When the gas-phase reaction SnCl(NMe2)3 → SnCl(NMe2)2 + NMe2 is calculated with ωB97M(2)//PBE0-D3(BJ) (remark: not checked against measurements), the bond dissociation enthalpy, ΔH_298 is 243.9 kJ/mol.